First-principles data

Task: estimate the HSE06 ΔSCF on r2SCAN+rVV10 geometries result for a Ga atom (in C4H10Ga; bonded to 2 C, and to 2 O of the surface) of reacted GaEt3 (split into C4H10Ga (on O) and C2H5 (on Ga)) on bare β-Ga₂O₃ (010) surface (surface coverage 0.73 nm⁻²) (remark: not checked against measurements; the surface is metastable, as it has a lower form; other products may be lower).
Answer: ΔBE Ga 2p3/2 vs. isolated GaEt3 molecule (Ga bonded to 3 C) 0.14 eV

Task: estimate the r2SCAN+rVV10 result for the etch step (*Ge)2(*GeH)Ge(OH) + H2O(g) → (*Ge)2Ge(OH)2 + *GeH2 (H2O breaking the Ge-Ge dimer bond) on hydrogen-passivated Ge(100)-2×1 surface with one hydrogen atom on each dimer atom (supercell cross-section 1.28 nm²) (remark: so low a frequency is only rough).
Answer: lower bound for the imaginary wavenumber at the transition state 130 cm⁻¹

Q: What does r2SCAN+rVV10//rev-vdW-DF2 give for the SiF₄/WSi₂(112) adsorption system (tetragonal phase, Si-terminated, 14.5 Si/nm² preadsorbed) (cell cross-section 1.24 nm^2) (remark: the same calculation in rev-vdW-DF2 missed its lab check on clean surfaces; an adsorbed state may be short-lived; the search may have missed a lower arrangement of the layer)?
A: The ΔE_ads (negative for stable adsorption) is -0.30 eV and the weakening of adsorption relative to the clean surface (positive if weaker) is -0.04 eV.

Q: What does HSE give for a substitutional N dopant adjacent to a substitutional S dopant in diamond cubic elemental silicon in Fd3̄m (lowest-energy configuration for each charge state)?
A: The change in charged-state formation energy at EF = VBM, q = +1, hydrostatic ΔV/V = -1.5% is -197 meV, the change in charged-state formation energy at EF = VBM, q = +1, hydrostatic ΔV/V = +1.5% is 187 meV, the formation energy shift for q = +1 at EF = EV under -2% in-plane biaxial strain on (001), energetically preferred orientation is -264 meV, the formation energy shift for q = +1 at EF = EV under +2% in-plane biaxial strain on (001), energetically preferred orientation is 456 meV, the formation energy at -1% strain under [110] uniaxial stress relative to the unstrained crystal, charge state +1, energetically most favourable orientation, Fermi level at the valence band maximum is -96 meV and the formation energy at +1% strain under [110] uniaxial stress relative to the unstrained crystal, charge state +1, energetically most favourable orientation, Fermi level at the valence band maximum is 19 meV.

Task: estimate the ωB97M-V//ωB97X-D3(BJ) result for the gas-phase dissociation WCl5(thf)⁻ → WCl4(thf)⁻ + Cl (thf: tetrahydrofuran) (remark: not checked against measurements; far from the other functionals).
Answer: energy change on dissociation at 0 K 3.93 eV

Task: estimate the r2SCAN on r2SCAN+rVV10 geometries result for intact adsorbed Ru(EtCp)2 on fluorinated (001) surface of monoclinic HfO₂ with a bridging F coverage of 7.6 nm⁻² (surface coverage 0.95 nm⁻²) (remark: one of several forms of this termination; the surface is metastable, as it has a lower form).
Answer: adsorbate-induced VL shift vs. the surface before adsorption -0.68 eV

Q: What does RPBE//rev-vdW-DF2 give for Al(CH₃)₃* → Al(CH₃)₂* + CH₃* on I-precovered (5.2 nm⁻²) Al/Sc-terminated Al₃Sc(111) (cell cross-section 1.16 nm^2) (remark: the layer rearranges into a higher form than its reference, and a lower one may exist; it binds differently on the clean surface)?
A: The ΔΔE_TS (covered − clean, each vs. gas phase) is 1.44 eV.

Task: estimate the rev-vdW-DF2 result for the band of the Si-O stretch of OH bonded to Si (mixed with the motion of the slab's own bonds; 3 modes per cell) at the reacting site after the step O-HfCl3* + HCOOH → O-HfCl2(O2CH)* + HCl (earlier: HfCl4 binds at O-H and loses Cl as HCl) on (101)-oriented alpha-cristobalite SiO₂ with 4.9 Q3 Si-OH surface sites per nm² (supercell cross-section 1.6 nm²) (remark: the product may have lower forms).
Answer: mean bond distance of the stretching bonds 1.632 Å

Task: estimate the r2SCAN with HSE06 band edges result for a Mo interstitial in silicon carbodiimide nitride (Si₂CN₄) in Aea2 (Mo chemical potential of -1.71 eV relative to its elemental reference) (remark: a lower state may be missing; the host itself is unstable; the chemical potentials are unsure; not checked against measurements).
Answer: formation energy (charge +1, Fermi level at VBM) 2.40 eV, formation energy (charge 0, Fermi level at VBM) 4.54 eV, formation energy (charge -1, Fermi level at VBM) 8.28 eV, formation energy (charge -2, Fermi level at VBM) 13.28 eV and defect formation energy at mid-gap 4.54 eV

Q: What does r2SCAN-D4//ωB97X-D3(BJ) give for the gas-phase ion-pair formation e⁻ + RhCp(NCMe) → Rh(NCMe)⁺ (rearranged) + Cp⁻ + e⁻ (NCMe: acetonitrile) (remark: not checked against measurements)?
A: The 0 K thermochemical limit for the reaction is 8.40 eV.

Q: What does HSE06 on r2SCAN+rVV10 geometries give for the (011) head-to-tail 90° domain wall in ferroelectric orthorhombic Hf₀.₅Zr₀.₅O₂ (Pca21) (a twin that exchanges b and c, by the operation (a,c,b), cations ordered in planes that alternate along a) (remark: not checked against measurements)?
A: The computed E_gap (of a single domain, on the supercell's k-mesh) is 5.7 eV, the computed E_gap (with the walls, on the supercell's k-mesh) is 5.7 eV, the ΔE_VBM relative to a single domain is 0.06 eV, the conduction-band edge shift relative to a single domain is -0.01 eV and the size of the potential step across the wall is 0.21 eV.

Task: estimate the HSE06 on r2SCAN geometries result for an In atom (bonded to 6 O; 3.59 Å from the defect) at interstitial H (charge -1; as H on metal; nearest metals Zn at 1.7 Å, Zn at 1.8 Å, Zn at 1.9 Å, Zn at 2.4 Å and Ga at 3.1 Å) in a-InGaZnO (In:Ga:Zn = 1:3:6) (remark: such values missed their lab check, which had only other elements; a learned potential made the glass; usually not the lowest form at this charge; includes a lasting rearrangement of the glass).
Answer: ¹¹⁵In nuclear quadrupole coupling constant (C_Q) -210 MHz

Q: What does RPBE//rev-vdW-DF2 give for the overall deposition reaction MoOCl₄(g) + 4 Al(CH₃)₃(g) → Mo(s) + 4 Al(CH₃)₂Cl(g) + CO(g) + 3 CH₄(g) (remark: this method missed its lab check, putting depositions too far uphill)?
A: The ΔE_elec of reaction is -4.02 eV, the free energy change of the reaction at 200 °C, 1 bar of each gas is -5.77 eV, the free energy change of the reaction at 300 °C, 1 bar of each gas is -6.13 eV and the free energy change of the reaction at 400 °C, 1 bar of each gas is -6.48 eV.

Q: What does PBEsol on HSE06 geometries give for Ge at the Zr position adjacent to Mg at the Zr position in monoclinic zirconium oxide (charge -1, spin 1/2, about C1 symmetry, nucleus: O with 3 Zr at 2.12 to 2.16 Å and 1 O at 2.14 Å, 2.14 Å from the atom with the most spin) (remark: this charge is never the stable one)?
A: The ¹⁷O isotropic hyperfine coupling constant is -50.3 MHz, the anisotropic part b of the ¹⁷O hyperfine interaction (A∥ = a_iso + 2b) is -63.3 MHz, the ¹⁷O CQ is -5.22 MHz and the spin density integrated over the atom's Voronoi cell is 0.400 electrons.

Q: What does ωB97X-D3(BJ) give for the product complex of the gas-phase protolysis Rh(EtCp)(CO)2 + HCl → RhCl(CO)2 + EtCpH (singlet; EtCpH: 1-ethylcyclopentadiene)?
A: The d(Rh–C) for the bond broken by the reaction is 2.31 Å, the Mayer bond order of the Rh–C bond broken in the reaction is 0.72, the d(H–Cl) for the bond broken by the reaction is 4.99 Å, the Mayer bond order of the H–Cl bond broken in the reaction is 0.00, the separation of the rhodium and chlorine atoms between which the reaction forms a bond is 2.32 Å and the MBO(Rh–Cl) for the bond formed during the reaction is 0.73.

Q: What does r2SCAN+rVV10 give for the reaction Sn-O + HBr → Sn-Br + H-O of one molecule with one Sn-O bond in vitreous SnO₂ (one typical site with d(Sn–O) = 2.05 Å, CN(attacked Sn) = 6 O, CN(leaving O) = 3 Sn, ∠Sn–O–Sn = 102° and 130° to this bond, evaluated in the reactant complex) (remark: a learned potential made the glass; other bonds change too)?
A: The distance of the departing oxygen atom from the attacked tin atom is 2.57 Å, the d(Sn–Br) between the attacked atom and the Br from the molecule is 2.73 Å, the distance between the Br of the molecule and the transferred H is 1.44 Å and the distance between the leaving-group oxygen and the transferring hydrogen is 2.35 Å.